Calculations on RhCu5 (R32, no. 155) with HSE06 yield a density of states within about 0.4 eV of the Fermi energy of 0.313 states/eV per atom.
Calculations on a neutral He interstitial in Pd4CuGaAs (P4/mmm) (28-atom cell, from the pure elements) with r2SCAN+D3(BJ)-ATM yield a defect formation enthalpy ΔH_f of 1.4 eV.
Calculations on the (001) surface plane of ZnO (Pnma, no. 62) (13.0 Å thick film) with r2SCAN+D3(BJ) yield an ionization potential of 5.4 eV. When ZnO (P63mc) is measured, the ionisation energy is 7.82 eV (photoemission threshold).
With SevenNet-0 (machine-learned potential), we obtain for Zn on the Li site in K5LiSb2 (R-3m, no. 166) (on 1 of 4 sublattice sites) a ΔE_sub of 0.0 eV.
Calculations on the (100) surface plane of MgSO4 (I-4, no. 82) (5.2 Å thick film) with MS-PBEl (remark: doubtful: it includes the strain energy of another functional's geometry) yield a specific surface energy of 0.3 J m⁻².
Calculations on the (110) surface plane of Ti5Zn4Al (P4/mmm, no. 123) (7.9 Å thick film) with PBEsol yield a density of states within about 0.2 eV of the Fermi energy of 1.129 states/eV per atom, a near-E_F spin polarization of -1.47 % and a maximum spin magnetic moment on a single atom of 0.942 Bohr magnetons.
With HISS, we obtain for the (10-10) surface plane of InAl2C (P63/mmc, no. 194) (8.1 Å thick film) a density of states within about 0.2 eV of the Fermi energy of 0.068 states/eV per atom.
With HSE06, we obtain for TiFe2Al5 (I4/mmm) a calculated bandgap energy of 0.0 eV.
Calculations on the (101) surface plane of MoSi2-type Ti2Pd (I4/mmm, no. 139) (11.8 Å thick film) with mBEEF yield an electron work function of 3.2 eV.
With r²SCAN, we obtain for Li on the Mg site (site 1 of 2) in Mg3Pt12Au (P4/mmm, no. 123) (on 1 of 6 sublattice sites) an a-axis lattice constant of 3.938 Å, a c lattice constant of 15.71 Å, an average nearest-neighbor distance at the 12-coordinate dopant site of 2.755 Å and a relative change in volume per atom of -0.649 %.
Calculations on the (100) surface plane of Cu2GeS2Te (Imm2, no. 44) (7.8 Å thick film) with PET-OMat-S (machine-learned potential) yield a specific surface energy of 0.3 J m⁻².
Calculations on La substituting for Sr (4-fold site) in Sr5Ge3 (I4/mcm) (5% La) with TPSS (remark: doubtful: the average over energy may be far from the value at the Fermi level itself, and can even change the other way) yield a density of states within about 0.4 eV of the Fermi energy of 0.424 states/eV per atom.
Calculations on MnHgC4N4S4 (P1) with r2SCAN+rVV10 yield a maximum spin magnetic moment on a single atom of 4.121 Bohr magnetons.
With r2SCAN+SOC, we obtain for the (110) surface of LaYGa2 (P4/mmm) (5.1 Å film) an electron work function of 3.0 eV.
Calculations on the (11-20) surface of SrPt2Si (P6222) (4.1 Å film) with r²SCAN yield a mean NN distance of 2.445 Å, a film thickness measured between the outermost atomic centers of 3.958 Å and a shortest nearest-neighbor distance of 2.263 Å.
With rev-vdW-DF2, we obtain for Sr2Rh4ZnSn3 (P-4m2, no. 115) a density of states within about 0.4 eV of the Fermi energy of 0.508 states/eV per atom.
Calculations on the (100) surface plane of Cd5STe4 (I-4m2, no. 119) (4.5 Å thick film) with PBEsol yield a calculated bandgap energy of 1.6 eV.
Calculations on Pb on the Na site (site 2 of 2) in Na2BiInSe4 (P2/m, no. 10) (dopant: Pb, 25%) with HSE06 yield a calculated largest E_g near the Fermi energy of 0.462 eV and a calculated HOMO-LUMO energy gap ΔE_HL of 0.000 eV.
With PBEsol, we obtain for Nb2Mn3Ge (P63/mmc, no. 194) an a-axis lattice constant of 4.833 Å and a c lattice constant of 7.898 Å.
With HSE12, we obtain for Zr6CN (P-31c, no. 163) a density of states within about 0.4 eV of the Fermi energy of 0.570 states/eV per atom.
With PBE0, we obtain for a neutral H interstitial in Cu3P2O8 (R3) (26-atom cell) (remark: not the ground state; doubtful) a calculated largest E_g near the Fermi energy of 2.852 eV.
With r²SCAN, we obtain for the (001) surface plane of IrBiSe (P213, no. 198) (6.3 Å thick film) a calculated bandgap energy of 0.4 eV.
With HSE06, we obtain for a (0001) thin film of Co2Se3 (thickness ≈ 10 Å, Mn substituted for the outermost Co) a calculated bandgap energy of 0.0 eV.
Calculations on Ga5Al3P6As2 (Cm, no. 8) with r2SCAN+rVV10+SOC yield a calculated largest E_g near the Fermi energy of 1.729 eV and a calculated HOMO-LUMO energy gap ΔE_HL of 1.729 eV.